Simulation summary

| crystal | space group | theory | result |
|---|---|---|---|
| orthorhombic Eu$_{3}$SiO$_{6}$ | Cmc2$_{1}$ | DFT (r2SCAN) | 5d-projected local density of states at the Fermi level per eV per europium atom 0.044; 4f-projected local density of states at the Fermi level per eV per europium atom 3.05; 3p-projected local density of states at the Fermi level per eV per silicon atom 0.009; 2p-projected local density of states at the Fermi level per eV per oxygen atom 0.075 |
| Fe4CuZn5 | P4/mmm | DFT (r2SCAN) | 3d-projected local density of states at the Fermi level per eV per iron atom 0.63; 3d-projected local density of states at the Fermi level per eV per copper atom 0.073; 3d-projected local density of states at the Fermi level per eV per zinc atom 0.010 |
| tetragonal Mg$_{2}$Pd$_{9}$Bi | P4/mmm | DFT (r2SCAN) | 4d-projected local density of states at the Fermi level per eV per palladium atom 0.88; 6s-projected local density of states at the Fermi level per eV per bismuth atom 0.037; 6p-projected local density of states at the Fermi level per eV per bismuth atom 0.27 |
| orthorhombic Zr$_{3}$NiS | Pnma | DFT (r2SCAN) | 4d-projected local density of states at the Fermi level per eV per zirconium atom 0.92; 3d-projected local density of states at the Fermi level per eV per nickel atom 0.45; 3p-projected local density of states at the Fermi level per eV per sulfur atom 0.053 |